First-principles data

LuW (space group Fd-3m) was studied in r2SCAN meta-GGA, where its E<sub>form</sub> equals 0.50 eV per atom.

Within r2SCAN+U, CoAl<sub>3</sub>O<sub>6</sub> (space group R-3) is found to have an E<sub>form</sub> of -2.83 eV per atom.